Calculated properties

SCAN run on AlBaSiH [P3m1], biaxial ε∥ = -2.4%, (0001) plane finished: lowest ω_opt(Γ) (< 0 if imaginary) = 142.3 cm⁻¹
PBEsol run on ordered Ga0.5Al0.5Sb [R3m], -2.25% axial strain in the [0001] direction finished: lowest ω_opt(Γ) (< 0 if imaginary) = 40.47 cm⁻¹
PET-OMAD-S (machine-learned potential) run on ordered InGa0.5Al0.5S3 [P-6m2], under 2 GPa pressure finished: lowest ω_opt(Γ) (< 0 if imaginary) = -131.3 cm⁻¹
r2SCAN run on AlInZn2O5 [P63/mmc] finished: lowest ω_opt(Γ) (< 0 if imaginary) = 31.30 cm⁻¹, average ε∞ = 3.796, zero-frequency electronic refractive index (directional average) = 1.948, optical birefringence (extraordinary minus ordinary) = -0.028